First-principles data

a-GaZnO (Ga:Zn = 1:5), Zn atom (bonded to 5 O; to 4 O without the defect; 2.56 Å from the defect) at an O vacancy holding two H (charge +2; as one H on metal and a hydroxyl; the missing O was bonded to 4 Zn; nearest metals Zn at 1.9 Å, Zn at 2.0 Å, Zn at 2.4 Å, Zn at 2.7 Å and Zn at 3.5 Å) / LAK on r2SCAN geometries (remark: such values missed their lab check; a learned potential made the glass) / quadrupole coupling C_Q of ⁶⁷Zn -24.1 MHz
a-InZnO (In:Zn = 1:5), Zn atom (bonded to 5 O; to 4 O without the defect; 2.41 Å from the defect) at interstitial H (charge -1; as a hydroxyl; nearest metals Zn at 2.4 Å, Zn at 2.4 Å, Zn at 2.7 Å, Zn at 2.7 Å and Zn at 3.0 Å) / r²SCAN (remark: such values missed their lab check; a learned potential made the glass; it may ionize in a larger cell; metals trap two of the electrons, and in HSE06 such forms are almost never as stable as charge +1; includes a lasting rearrangement of the glass) / quadrupole coupling C_Q of ⁶⁷Zn -7.3 MHz / field-gradient asymmetry η 0.31
a-InZnO (In:Zn = 1:2), Zn atom (bonded to 4 O; 3.96 Å from the defect) at an O vacancy holding one H (charge -1; as H on metal; the missing O was bonded to 2 In and 2 Zn; nearest metals Zn at 1.9 Å, In at 1.9 Å, Zn at 2.4 Å, In at 2.6 Å and Zn at 3.0 Å) / HSE06 on r2SCAN geometries (remark: such values missed their lab check; a learned potential made the glass; it may ionize in a larger cell; metals trap two of the electrons, and in HSE06 such forms are almost never as stable as charge +1) / quadrupole coupling C_Q of ⁶⁷Zn 25.0 MHz